First-principles data

Compound & System & Theory & Remark & Enthalpy at 298 K relative to the separated reactants [kJ/mol] \\
\hline
product complex of the gas-phase reaction Ru(cyclo[CHCHCHCHN])(EtCp) + Si(O)(OSiH3)3 → Ru(cyclo[C(CHCH3)CHCHCHCH])(cyclo[CHCHCHCHN]) + Si(OH)(OSiH3)3 & doublet; second reactant: a molecular model of a non-bridging oxygen, which is an Si-O radical; surface modeled: silica & PW6B95-D3(BJ)//ωB97X-D3(BJ) & not checked against measurements & -190.4 \\
post-reaction complex of the ligand exchange RhF6 + BCl3 → RhClF5 + BCl2F in the gas phase & multiplicity = 4 & PW6B95-D3(BJ)//ωB97X-D3(BJ) & not checked against measurements & -235.6 \\
an intermediate of the gas-phase addition VOCl3 + BCl3 → V(BCl2O)Cl4 & singlet, with both the old and the new bonds & ωB97M-V//ωB97X-D3(BJ) & not checked against measurements & 69.5 \\
the reactant complex of the gas-phase oxidative addition Ir(C2H4)(acac) + HI → IrH(C2H4)(acac)I & singlet; acac: acetylacetonate & r²SCAN-D4//ωB97X-D3(BJ) & not checked against measurements & -117.2 \\
reactant complex of the gas-phase oxidative addition Ru(Me-amd)2(CO) + CH3OH → RuH(Me-amd)2(CH3O)(CO) & singlet; Me-amd: N,N'-dimethylacetamidinate & PBE0-D3(BJ)//ωB97X-D3(BJ) & not checked against measurements & -75.2 \\
the reactant complex of the gas-phase insertion TaCl5 + SiHCl → Ta(SiHCl2)Cl4 & singlet & PW6B95-D3(BJ)//ωB97X-D3(BJ) & not checked against measurements & -106.2 \\
the reactant complex of the gas-phase insertion TiI4 + GeH2 → Ti(GeH2I)I3 & singlet & PBE0-D3(BJ)//ωB97X-D3(BJ) & not checked against measurements & -102.1 \\
product complex of the gas-phase ligand exchange Cu(dmap)2 + AlH(CH3)2 → CuH(dmap) + Al(dmap)(CH3)2 & doublet; dmap: 1-dimethylamino-2-propoxide & PBE0-D3(BJ)//ωB97X-D3(BJ) & not checked against measurements & -249.3 \\
reactant complex of the gas-phase reaction Hf(CH3O)3Cp + SiH(OSiH3)3 → HfH(CH3O)3 + Si(OSiH3)3(cyclo[CHCHCHCHCH]) & singlet; second reactant: a molecular model of a hydride; surface modeled: silica & ωB97M-V//ωB97X-D3(BJ) & not checked against measurements & -58.5 \\
pre-reactive complex for the protonolysis reaction Ga(C2H5)2F + HF → Ga(C2H5)F2 + C2H6 in the gas phase & spin multiplicity 1 & ωB97M-V//ωB97X-D3(BJ) & not checked against measurements & -51.6 \\
reactant complex of the gas-phase protolysis Mo((CH3)3CN)2Cl2 + CH3OH → Mo((CH3)3CN)2(CH3O)Cl + HCl & spin multiplicity 1 & r²SCAN-D4//ωB97X-D3(BJ) & not checked against measurements & -46.3 \\
reaction intermediate of MoOF4 + Al(C2H5)3 → MoO(C2H5)F3 + Al(C2H5)2F (ligand exchange, gas phase) & spin singlet, original and newly formed bonds coexisting & ωB97M-V//ωB97X-D3(BJ) (ωB97X-V for some structures) & not checked against measurements & -68.5 \\
reactant complex of the gas-phase protolysis Ti(N(CH3)2)4 + CH3CH(CH3)OH → Ti(CH3CH(CH3)O)(N(CH3)2)3 + HN(CH3)2 & spin multiplicity 1 & PBE0-D3(BJ)//ωB97X-D3(BJ) & not checked against measurements & -29.3 \\
reactant-side complex in the gas-phase protolytic ligand exchange HfCl4 + (CH3)3CNH2 → Hf((CH3)3CNH)Cl3 + HCl & spin multiplicity 1 & r²SCAN-D4//ωB97X-D3(BJ) & not checked against measurements & -93.9 \\
the reactant complex of the gas-phase protolysis MoO2(acac)2 + H2O2 → MoO2(acac)(OOH) + Hacac & singlet; Hacac: acetylacetone (enol), acac: acetylacetonate & r²SCAN-D4//ωB97X-D3(BJ) & not checked against measurements & -45.1 \\
intermediate of the gas-phase ligand exchange Rh(hfac)(CO)2 + AlH(CH3)2 → RhH(CO)2 + Al(hfac)(CH3)2 & singlet, with both the old and the new bonds; hfac: hexafluoroacetylacetonate & PW6B95-D3(BJ)//ωB97X-D3(BJ) & not checked against measurements & -135.8 \\
reactant complex of the gas-phase ligand exchange NiH(tmeda)Cl + BH3 → NiH2(tmeda) + BH2Cl & triplet; tmeda: tetramethylethylenediamine & PBE0-D3(BJ)//ωB97X-D3(BJ) (ωB97X-V for some structures) & not checked against measurements; a ground state's spin is unsure & -198.2 \\
the product complex of the gas-phase protolysis Ta(CH3O)5 + HCOOH → Ta(CH3O)4(HCOO) + CH3OH & singlet & ωB97M-V//ωB97X-D3(BJ) & not checked against measurements & -113.3 \\
pre-reactive complex for the protonolysis reaction TaF5 + PH3 → Ta(PH2)F4 + HF in the gas phase & spin multiplicity 1 & r²SCAN-D4//ωB97X-D3(BJ) & not checked against measurements & -56.5 \\
the reactant complex of the gas-phase abstraction AlF3 + GeH3 → AlF2 + GeH3F & doublet & PBE0-D3(BJ)//ωB97X-D3(BJ) & not checked against measurements & -41.9 \\
reactant adduct in the vapor-phase ligand-exchange step CuCl + GeH4 → CuH + GeH3Cl & spin multiplicity 1 & PBE0-D3(BJ)//ωB97X-D3(BJ) & not checked against measurements & -95.2 \\
Zn(C2H5)2···NH2 pre-reaction complex for gas-phase abstraction leading to Zn(CH3CH)(C2H5) + NH3 & multiplicity = 2 & ωB97M-V//ωB97X-D3(BJ) & not checked against measurements & -94.9 \\
pre-reaction complex of the gas-phase oxidative addition RhCl(CO) + HF → RhHClF(CO) & spin multiplicity 3 & PW6B95-D3(BJ)//ωB97X-D3(BJ) & not checked against measurements & -43.0 \\
the reactant complex of the gas-phase protolysis Rh(EtCp)(chd) + HCOOH → Rh(HCOO)(chd) + EtCpH & singlet; EtCpH: 1-ethylcyclopentadiene, chd: 1,3-cyclohexadiene & PBE0-D3(BJ)//ωB97X-D3(BJ) & not checked against measurements & -30.6 \\
reactant-side complex in the gas-phase protolytic ligand exchange Ti(CH3)Cl3 + CH3CH(CH3)OH → Ti(CH3CH(CH3)O)Cl3 + CH4 & spin multiplicity 1 & PBE0-D3(BJ)//ωB97X-D3(BJ) & not checked against measurements & -48.6 \\
product complex of the gas-phase reaction Ru(EtCp)(dmpd) + SiH(NH2)3 → RuH(EtCp) + Si(NH2)3(CH(C(CH2)(CH3))2) & singlet; second reactant: a molecular model of a hydride on nitride; surface modeled: silicon nitride; dmpd: 2,4-dimethylpentadienyl & r²SCAN-D4//ωB97X-D3(BJ) & not checked against measurements & -1.0 \\
the product complex of the gas-phase protolysis Ir(cod)Cp + N2H4 → Ir(NH2NH)(cod) + CpH & singlet; cod: 1,5-cyclooctadiene & PBE0-D3(BJ)//ωB97X-D3(BJ) & not checked against measurements & 66.8 \\
pre-reaction complex of the gas-phase oxidative addition Mo(CH2CHCHCH2)2 + H2O → MoH(CH2CHCHCH2)2(OH) & spin multiplicity 3 & r²SCAN-D4//ωB97X-D3(BJ) & not checked against measurements & -28.1 \\
product complex of the gas-phase ligand exchange Sc(N(CH3)2)3 + SiH2Cl2 → Sc(N(CH3)2)2Cl + SiH2ClN(CH3)2 & spin multiplicity 1 & r²SCAN-D4//ωB97X-D3(BJ) & not checked against measurements & -220.1 \\
pre-reaction complex of the gas-phase oxidative addition CoCl2 + CH4 → CoH(CH3)Cl2 & multiplicity = 4 & PW6B95-D3(BJ)//ωB97X-D3(BJ) & not checked against measurements & -8.0 \\
reactant complex of the gas-phase ligand exchange Ru(Me-amd)2(CO)2 + BCl3 → Ru(Me-amd)Cl(CO)2 + BCl2N(C(CH3)(NCH3))(CH3) & singlet; Me-amd: N,N'-dimethylacetamidinate & PW6B95-D3(BJ)//ωB97X-D3(BJ) & not checked against measurements & -112.6 \\
reactant complex of the gas-phase oxidative addition Ir(hfac)(CO) + CH3OH → IrH(CH3O)(hfac)(CO) & singlet; hfac: hexafluoroacetylacetonate & PW6B95-D3(BJ)//ωB97X-D3(BJ) & not checked against measurements & -148.2 \\